DFT results

Within r2SCAN+U, MnScTiO5 (P21/m) is found to have a ΔEf of -3.09 eV atom⁻¹.

Within r²SCAN, Tb2FeNiC2 (P42/mcm) is found to have an atomic volume of 15.5 A^3/atom.